Calculated properties

Formula; Space group; Theory; Formation energy [eV/atom]
Ag4LaMg5; P4/mmm, No. 123; r²SCAN; -0.18
Y3GeTe2; Immm, No. 71; r²SCAN; -1.51